Computed values

## CuMg₁₄NiO₁₆ (space group Pmmm)
DFT-r2SCAN results
Curie Weiss temperature: -242 K

## CaCu6O8 (space group Fm-3m)
DFT-r2SCAN results
Curie Weiss temperature: 35 K

## V4GeSiN2 (space group P-6m2)
DFT-r2SCAN results
Curie Weiss temperature: -451 K

## Sr₂NiAsO₆ (space group Fm-3m)
DFT-r2SCAN results
Curie Weiss temperature: -72 K